Task: estimate the r²SCAN, for the best-conducting or the mean polarisation result for the strontium tin germanide SrSnGe (Cmcm) (remark: above a zero of ε1 at 2.67 eV that is too damped to count).
Answer: lowest plasmon energy for the most conductive or the average polarisation 12.30 eV